Computed values

When YbP5O14 (C2/c) is calculated with r²SCAN, the volume is 12.7 Å³/atom.
When MnGeO (No. 8) is calculated with r²SCAN, the volume is 15.5 Å³/atom.
We ran r²SCAN on MnCo2Pt9 (No. 123) and found that its volume is 14.7 Å³/atom.
We ran r²SCAN on ZnAl2B28 (P1) and found that its volume is 7.8 Å³/atom.